Calculated properties

compound; symmetry; system; method; energy in LDA above the lower structure in its try's report [meV per atom]
La3Al; Pm-3m; compare: structure; LDA against the same structure relaxed again; 16